Calculated properties

At the r²SCAN + Landauer transport level, Zn impurity at the bcc Mo Σ5 (310)[001] symmetric tilt GB (on Mo sites, solute coverage 1.27 atoms/nm²) (remark: this method missed its lab check on pure metals' clean boundaries; may not be converged) shows a specific resistance added to the clean boundary's of 0.152 fΩ m², a specific resistance of 0.820 fΩ m², a mean electron reflection probability of 50.2 % and a Landauer conductance per area of 0.6114 ×10¹⁵ S/m². At the r2SCAN meta-GGA level, a Zn atom (bonded to 4 O; 3.74 Å from the defect) (the higher in coupling of 2 such) at interstitial H (charge -1; as a hydroxyl; nearest metals Zn at 2.5 Å, Zn at 2.6 Å, Ga at 2.7 Å, In at 2.7 Å and In at 2.8 Å) in a-InGaZnO (In:Ga:Zn = 5:1:6) (remark: such values missed their lab check; a learned potential made the glass; it may ionize in a larger cell; metals trap two of the electrons, and in HSE06 such forms are almost never as stable as charge +1; includes a lasting rearrangement of the glass) shows a quadrupole coupling C_Q of ⁶⁷Zn of 28.0 MHz and a field-gradient asymmetry η of 0.46. According to r²SCAN molecular dynamics, the recoil ejection of HfF from the surface of F-substituted a-HfO2 that started with 6.7 OH per nm², with 5.0 F per nm² replacing OH (17.33 eV recoil of HfF as a whole along the outward surface normal, 3 Hf-O and 2 Hf-F bonds to the surface, Hf 1.91 Å below the highest atom, 1.19 nm² cell, 0 K, single trajectory, departing fragment = kicked atoms plus any ligands still attached, minus any atoms that broke away) (remark: a learned potential made the glass) has a kinetic energy of the departing fragment along the normal (at 13.3 fs) of 15.54 eV, a kinetic energy of the departing fragment along the normal (at 26.8 fs) of 12.04 eV, a kinetic energy of the departing fragment along the normal (at 41.8 fs) of 7.98 eV, a kinetic energy of the departing fragment along the normal (at 64.3 fs) of 3.73 eV, a kinetic energy of the departing fragment along the normal (at 94.3 fs) of 2.06 eV and a kinetic energy of the departing fragment along the normal (at 130.3 fs) of 1.88 eV. According to RPBE on rescaled r²SCAN geometries, (001) cleavage of NiGe (Pnma, orthorhombic) (MnP prototype, lattice parameters b < a < c, cut across a 1.00 Å interplanar gap, each side ending in Ge) (remark: not checked against measurements) has a relaxed work of separation (both faces together, in the 1×1 cell) of 2.37 J/m², a rigid work of separation (both faces together, unrelaxed) of 2.55 J/m² and a peak traction (in rigid separation, estimated at r2SCAN's peak opening) of 18.4 GPa.